| Crystal | Case | Functional | Remark | Result |
|---|---|---|---|---|
| adsorbed SiH₂CH₃ splitting into adsorbed CH₃ and SiH₂ on tetragonal MoSi₂(110) with Mo/Si termination | - | harmonic transition-state theory on RPBE//rev-vdW-DF2 | - | log10(k1/s⁻¹), forward step, T = 200 °C 0.0; log10(k1/s⁻¹), forward step, T = 300 °C 2.3; log10(k1/s⁻¹), forward step, T = 400 °C 3.9; log10 of the site-normalized backward rate constant in s⁻¹ at unit coverages, 300 °C 6.3 |
| Ru(0001)-(1×1)-H with H in all fcc hollows | Si atom (in C8H23N2Si; bonded to 2 H and 2 N, and to 2 Ru of the surface) of reacted SiH2(NEt2)2 (turned into C8H23N2Si (with H from the slab, on Ru)), adsorbed at an areal density of 0.63/nm² | r2SCAN+rVV10 | other products may be lower | height h above the top non-H atom of the adsorbate-free slab 2.2 Å |
| W(NtBu)2(NMe2)2 adsorbed on a free monolayer of WSe2 | coverage 0.66 per nm², intact | r2SCAN+rVV10 | - | smallest interatomic distance between non-bonded adsorbate H and surface Se atoms 2.93 Å |
| indium zinc oxide (amorphous, 1 In per 5 Zn) | O atom (bonded to 4 Zn; 3.29 Å from the defect) at an O vacancy with one H 3.5 Å away (charge -1; as H on metal; the missing O was bonded to 1 In and 3 Zn; the metals nearest to the vacant site are In at 1.6 Å, Zn at 1.9 Å, Zn at 2.6 Å, Zn at 2.6 Å and Zn at 3.0 Å) | r2SCAN meta-GGA | such values missed their lab check; a learned potential made the glass; metals trap two of the electrons, and in HSE06 such forms are almost never as stable as charge +1; includes a lasting rearrangement of the glass | ¹⁷O quadrupolar coupling constant C_Q 1.48 MHz; electric-field-gradient (EFG) asymmetry η 0.64 |